Within r2SCAN+U, Co₂F₇ (C2/c, no. 15) is found to have a compression modulus of 24 GPa.

Be₇Zn₇Se₁₀S₄ (P3, no. 143) was studied in r2SCAN meta-GGA, where its compression modulus equals 75 GPa.

WMn₃O₆ (R3̄, no. 148) was studied in r2SCAN+U, where its compression modulus equals 138 GPa.

Within r2SCAN+U, CuLiO₂ (P2₁/c, no. 14) is found to have a compression modulus of 88 GPa.

Within r2SCAN meta-GGA, YCu2 (P6/mmm) is found to have a compression modulus of 88 GPa.

boron sulfide (B₂S₃) (I2₁3, no. 199) was studied in r2SCAN meta-GGA, where its compression modulus equals 8 GPa.

MoRbO₂ (R3̄m, no. 166) was studied in r2SCAN+U, where its compression modulus equals 108 GPa.

Al₉Fe₆Ge (P4mm, no. 99) was studied in DFT (PBEsol), where its compression modulus equals 165 GPa.

VNiTe₂ (Pmna, no. 53) was studied in r2SCAN+rVV10, where its compression modulus equals 38 GPa.

Within r2SCAN+U, V₃BO₆ (Pnma, no. 62) is found to have a compression modulus of 199 GPa.

Mo6Fe5BeB6 (P21/m) was studied in r2SCAN meta-GGA, where its compression modulus equals 262 GPa.

CoNbTa₂P₂S₂ (R3m, no. 160) was studied in DFT (PBEsol), where its compression modulus equals 192 GPa.

Within r2SCAN+U, LiVSiO4 (P4122) is found to have a compression modulus of 176 GPa.

Within r2SCAN meta-GGA, FeSc₄Se (Pnma, no. 62) is found to have a compression modulus of 58 GPa.

Within r2SCAN meta-GGA, Al₂SiO₅ (C2/c, no. 15) is found to have a compression modulus of 255 GPa. In experiments on Al2SiO5 (sillimanite, Pnma), the bulk modulus is 170.8 GPa (298 K, adiabatic, isotropic average).

MnMo (Fd3̄m, no. 227) was studied in r2SCAN meta-GGA, where its compression modulus equals 136 GPa.